First-principles data

With r²SCAN-D4//ωB97X-D3(BJ), we obtain for the gas-phase ligand exchange via proton transfer ZrCl$_4$ + HN(CH$_3$)$_2$ → Zr(N(CH$_3$)$_2$)Cl$_3$ + HCl (remark: the same calculation in ωB97M-V missed its lab check on activation energies; the saddle lies below the separated products) an activation enthalpy at 298 K (from separated reactants, singlet path) of 50.4 kJ/mol.
With PW6B95-D3(BJ)//ωB97X-D3(BJ), we obtain for the gas-phase reaction SiH2I2 + (CH3)2NNH2 → SiHI2NHN(CH3)2 + H2 (remark: the same calculation in ωB97M-V missed its lab check on activation energies) an activation enthalpy at 298 K (from separated reactants, singlet path) of 133.3 kJ/mol.
With PW6B95-D3(BJ)//ωB97X-D3(BJ), we obtain for the gas-phase abstraction CrO2Cl2 + SiH3 → CrO2Cl + SiH3Cl (remark: the same calculation in ωB97M-V missed its lab check on activation energies) an activation enthalpy at 298 K (from separated reactants, doublet path) of -29.3 kJ/mol.
With CCSD(T)//ωB97X-D3(BJ), we obtain for the gas-phase addition MoOCl4 + HCOOH → Mo(HCOO)(OH)Cl4 (remark: not checked against measurements; its basis overbinds saddles with such heavy atoms, so the barrier is probably too low) an activation enthalpy at 298 K (from separated reactants, singlet path) of 110.1 kJ/mol.
With CCSD(T)//ωB97X-D3(BJ), we obtain for the gas-phase protolysis AlF3 + HBr → AlBrF2 + HF (remark: the same calculation in ωB97M-V missed its lab check on activation energies; the saddle lies below the separated products; its basis overbinds saddles with such heavy atoms, so the barrier is probably too low) an activation enthalpy at 298 K (from separated reactants, singlet path) of -14.0 kJ/mol.
Calculations on the abstraction Zn(CH$_3$)$_2$(g) + NH$_2$(g) → Zn(CH$_2$)(CH$_3$)(g) + NH$_3$(g) with CCSD(T)//ωB97X-D3(BJ) (remark: the same calculation in ωB97M-V missed its lab check on activation energies; its basis overbinds saddles with such heavy atoms, so the barrier is probably too low) yield an activation enthalpy at 298 K (from separated reactants, doublet path) of 32.2 kJ/mol.
With PBE0-D3(BJ)//ωB97X-D3(BJ), we obtain for the gas-phase ligand exchange Ru(CH3)Cp(CO)2 + AlCl3 → RuCpCl(CO)2 + Al(CH3)Cl2 (remark: not checked against measurements; the saddle lies below the separated products) an activation enthalpy at 298 K (from separated reactants, singlet path) of 36.1 kJ/mol.
With ωB97M-V//ωB97X-D3(BJ), we obtain for the ligand-exchange pathway from Al(C$_2$H$_5$)$_2$Cl + Zn(C$_2$H$_5$)$_2$ to Al(C$_2$H$_5$)$_3$ + Zn(C$_2$H$_5$)Cl in the gas phase (remark: not checked against measurements; the saddle lies below the separated products) an activation enthalpy at 298 K (from separated reactants, singlet path) of -11.8 kJ/mol.
Calculations on the homogeneous gas reaction RuOF$_4$ + HBr → Ru(OH)BrF$_4$ (addition route) with r²SCAN-D4//ωB97X-D3(BJ) (remark: not checked against measurements; spin-contaminated; part of the path wasn't followed, so the barrier may be higher; a far lower saddle may exist) yield an activation enthalpy at 298 K (from separated reactants, triplet path) of 69.5 kJ/mol.
Calculations on the gas-phase addition RuO4 + SiCl(CH3)3 → RuO3(Si(CH3)3(O))Cl with PBE0-D3(BJ)//ωB97X-D3(BJ) (remark: not checked against measurements) yield an activation enthalpy at 298 K (from separated reactants, singlet path) of 136.0 kJ/mol.
Calculations on gas-phase HBr activation by RhH(CO)$_3$ through oxidative addition to yield RhH$_2$Br(CO)$_3$ with PW6B95-D3(BJ)//ωB97X-D3(BJ) (remark: the same calculation in ωB97M-V missed its lab check on activation energies) yield an activation enthalpy at 298 K (from separated reactants, singlet path) of 19.5 kJ/mol.
With PBE0-D3(BJ)//ωB97X-D3(BJ), we obtain for the gas-phase ligand exchange Nb(CH3)3Cl2 + SiH3N(CH3)2 → Nb(N(CH3)2)(CH3)3Cl + SiH3Cl (remark: not checked against measurements) an activation enthalpy at 298 K (from separated reactants, singlet path) of 57.2 kJ/mol.
With r²SCAN-D4//ωB97X-D3(BJ), we obtain for the gas-phase reaction Ru(C2H5)Cp(CO)2 + Si(NH2)(OSiH3)3 → Ru(NH2)Cp(CO)2 + Si(OSiH3)3(CH2CH3) (second reactant: a molecular model of an amino group on oxide; surface modeled: silicon oxynitride) (remark: not checked against measurements; part of the path wasn't followed, so the barrier may be higher) an activation enthalpy at 298 K (from separated reactants, singlet path) of 247.4 kJ/mol.
Calculations on the gas-phase proton-transfer reaction NbF$_4$I + HI → NbF$_3$I$_2$ + HF with PW6B95-D3(BJ)//ωB97X-D3(BJ) (remark: the same calculation in ωB97M-V missed its lab check on activation energies) yield an activation enthalpy at 298 K (from separated reactants, singlet path) of 37.1 kJ/mol.
Calculations on the gas-phase reaction RuF5 + HCl → RuClF4 + HF with CCSD(T)//ωB97X-D3(BJ) (remark: the same calculation in ωB97M-V missed its lab check on activation energies; its basis overbinds saddles with such heavy atoms, so the barrier is probably too low) yield an activation enthalpy at 298 K (from separated reactants, quartet path) of -56.6 kJ/mol.
With r²SCAN-D4//ωB97X-D3(BJ), we obtain for the gas-phase ligand exchange Rh(Me-amd)(CO)2 + Si2H6 → RhH(CO)2 + CH3NC(CH3)N(CH3)SiH2SiH3 (Me-amd: N,N'-dimethylacetamidinate) (remark: not checked against measurements; the saddle lies below the separated products) an activation enthalpy at 298 K (from separated reactants, singlet path) of 37.7 kJ/mol.